Simulation summary

| formula | symmetry | case | method | remark | mean lattice thermal conductivity at 300 K by the Boltzmann equation in a learned potential [W/(m K)] | lattice thermal conductivity in its best direction at 300 K by the Boltzmann equation in a learned potential [W/(m K)] | lattice thermal conductivity in its worst direction at 300 K by the Boltzmann equation in a learned potential [W/(m K)] | ratio of the best direction's lattice thermal conductivity to the worst's at 300 K by the Boltzmann equation in a learned potential | mean lattice thermal conductivity with one isotope of each element at 300 K by the Boltzmann equation in a learned potential [W/(m K)] | lattice thermal conductivity along a at 300 K by the Boltzmann equation in a learned potential [W/(m K)] |
|---|---|---|---|---|---|---|---|---|---|---|
| La3O10Re2 | C2/m | temperature: 300 | Boltzmann equation in PET-OMat, on a structure that the potential relaxed and DFT didn't | without scattering by spins | 2.09 | 2.40 | 1.66 | 1.45 | 2.09 | 2.14 |